First-principles data

compound & symmetry & system & theory & remark & result \\
\hline
RbAlSiO4 & I-4 & on the lattice of KAlSiO4 & RS-DDH & - & calculated E$_{gap}$ 8.67 eV \\
trigonal LaScPt$_{2}$Ge$_{2}$ (lanthanum scandium platinum germanide) & P-3m1 & - & SevenNet-l3i5 (machine-learned potential) & without LO-TO splitting & ω$_{max}$(Γ) 210 1/cm \\
cubic distrontium silicide & - & - & WC & - & calculated E$_{gap}$ 0.30 eV \\
tetragonal ordered BeZn$_{0.5}$Hg$_{0.5}$S$_{2}$ & P-42m & biaxially strained by -1% in the (001) plane & LDA & - & mean atomic volume 17.2 Å³ per atom \\
monoclinic Mg$_{2}$ZrS$_{2}$O$_{2}$ & Cm & - & r2SCAN+D3(BJ)-ATM & - & orientationally averaged electronic relative permittivity ε$_{r}$,∞ 4.475; static refractive index n(0) averaged over directions 2.115 \\
monoclinic NaHClBr & Cm & - & LDA & - & hole effective mass (harmonic mean over directions) 1.786 m_0 \\
hexagonal intermetallic PtNiGa & P6$_{3}$/mmc & - & r2SCAN & - & length of lattice vector a 4.100 Å; unit-cell edge length c 5.416 Å; mass density 13.62 g/cm^3; average nearest-neighbour interatomic distance 2.481 Å \\
ZrW2S2Se4 & C2 & - & PBEsol & - & N(E) within ~0.2 eV of E$_{F}$ 0.671 states/eV per atom \\
Ti4Cr & I4/m & - & HSE12s & - & mean atomic volume 16.1 Å³ per atom \\
tetragonal lutetium tantalate & I4$_{1}$/a & - & GAM & doubtful: it includes the strain energy of another functional's geometry & formation enthalpy -2.79 eV/atom \\
NaNiO2 & P21/c & +3% shear strain between [100] and [010] & HSE12s & - & magnetic moment 0.25 μB per atom \\
tetragonal BeCdSi$_{2}$As$_{4}$ & I-4 & - & PBEsol & - & hole effective mass (harmonic mean over directions) 0.194 m_0; Hill shear modulus 42.66 GPa; polycrystalline Young's modulus (Hill) 107.3 GPa; elastic stiffness coefficient c$_{11}$ 113.8 GPa; elastic stiffness coefficient c$_{12}$ 52.27 GPa \\
orthorhombic intermetallic Ti$_{2}$Cr & Cmcm & P = 2 GPa & PBEsol & without LO-TO splitting & ω$_{max}$(Γ) 274 1/cm \\
TiMo7 & P4/mmm & - & PBEsol & without LO-TO splitting & ω$_{max}$(Γ) 297 1/cm \\
tetragonal intermetallic HfZr$_{4}$Au & P4/mmm & - & PET-OMAD-S (machine-learned potential) & - & elastic stiffness coefficient c$_{44}$ 51.57 GPa; ν (Hill average) 0.394; longitudinal acoustic velocity (polycrystalline average) 3.623 km/s; speed of sound (shear waves, polycrystal) 1.514 km/s; elastic-constant Debye temperature T$_{D}$ 184.3 K \\
cubic intermetallic LuIrCoIn & F-43m & - & PBEsol+DMFT & - & calculated E$_{gap}$ 0.00 eV \\